DFT results

Task: estimate the r2SCAN+rVV10 result for the reaction aniline → NHPh* + H* (by N-H scission) on amorphous Ta2O5 with 4.7 OH per nm² (1.27 nm² cell) (remark: this method missed its lab check on barriers; one patch of a glass that a learned potential made; the slab has a lower form).
Answer: barrier height measured from the adsorbed state 1.39 eV and transition-state energy relative to the separated reactants -0.10 eV

Q: What does transition-state theory on r2SCAN+rVV10 give for the reaction Ru(cymene)(chd) → C16H21Ru* + H* (by C-H scission; Ru(cymene)(chd) = (1,3-cyclohexadiene)(p-cymene)ruthenium) at a full inhibitor layer of aniline (bound by aniline → C6H6N* + ½ H2; 1.9 per nm²) on pristine Ru(0001) (supercell area 1.57 nm², p_gas = 10 Pa) (remark: not checked against measurements; with estimated vibrations)?
A: The activation energy of the reaction from the adsorbed state, from the local Arrhenius slope at 250 °C is 0.64 eV, the log10 of the frequency factor for reaction of the adsorbed molecule in s⁻¹ at 250 °C is 12.3, the log k (base 10, k in s⁻¹) for the surface reaction from the adsorbed state at 250 °C is 6.1, the log10 of the back-reaction rate constant in s⁻¹ at 250 °C is 7.6 and the log10 γ (γ = reaction probability per collision) at 250 °C is -2.4.

Q: What does r2SCAN + dilute-defect thermodynamics give for interstitial Si in platinum silicide (Pnma) (remark: not checked against measurements; the crystal distorts easily, so it may depend on the cell; a host atom left its site as it relaxed)?
A: The effective defect formation energy in the stoichiometric compound at low temperature is 4.39 eV.

Task: estimate the HISS result for an O vacancy with added 2 F near the interface of amorphous HfO2 on amorphous In3GaZn2O8 (0.5 Å into the amorphous In3GaZn2O8 from interface 1) (remark: one site in one model; not checked against measurements).
Answer: E_B (positive = exothermic binding) from 2 atomic F, same charge 0 on both sides of the reaction 9.93 eV and −ΔE for the capture of 2 free F atoms, E_F at the CBM of a-In3GaZn2O8 9.93 eV

Task: estimate the r2SCAN + T-matrix result for substitutional C on the Zn site in wurtzite zinc oxide (P63mc) (relaxed off-site C configuration, +2 charge state) (remark: not checked against measurements; the defect's scattering is probably a little low; a weak resonance can come from the cell's size; rough, as an atom is too loosely held to be harmonic).
Answer: phonon-scattering resonance frequency f_res 1.3 THz

Task: estimate the B2GP-PLYP-D3(BJ)//ωB97X-D3(BJ) result for the electron-induced dipolar dissociation of gaseous SiH2F into F⁻ and SiH2⁺ (remark: not checked against measurements).
Answer: thermochemical reaction threshold ΔE(0 K) 10.98 eV

Q: What does ωB97M-V/SMD//B3LYP-D4 give for the first intermediate species in the mechanism by which NH2O⁻ splits the Si–O linkage of Si(OH)F2–OSiH3 (a molecular cluster model of SiO2) in water (3 further explicit waters, etchant at 1 mol/L, associative path; at this point: adduct)?
A: The Si-O Wiberg bond order (bond to the leaving group) is 0.68, the IAO atomic charge at the Si centre is 1.93 e and the intrinsic atomic orbital (IAO) charge of the departing oxygen is -1.02 e.

Task: estimate the r2SCAN+rVV10 on rev-vdW-DF2 geometries result for an ordered monolayer of the phosphonic acid C11H25O3P (R-PO(OH)2 → RPO3H* + H*, R = undecyl, H* on a surface anion) on clean monoclinic HfO2(001) (1-molecule cell, 3.79 molecules/nm²) (remark: not checked against measurements; includes a rearrangement of the surface).
Answer: average reaction energy per adsorbate (uncoated surface and gas as reference, negative = favourable) -4.67 eV